With DFT (r2SCAN), we obtain for tetragonal Y2Pt4AuSi3 [P-4m2, tetragonal] a states at the Fermi level per eV per atom of its element (Y 4d) of 0.80, a states at the Fermi level per eV per atom of its element (Pt 5d) of 0.44, a states at the Fermi level per eV per atom of its element (Au 5d) of 0.15 and a states at the Fermi level per eV per atom of its element (Si 3p) of 0.49.
With r²SCAN+rVV10, we obtain for triclinic C18H5F5 [P-1, triclinic] a formation energy of -0.08 eV per atom.